DFT results

Formula  Symmetry  Functional  Remark  Energy of mixing from PbSn2ZnS4 and PbSn2ZnSe4 in the Cm structure [meV/atom]
PbSn2ZnSe2S2  P1, #1  LDA  doubtful: it includes the strain energy of another functional's geometry  7.425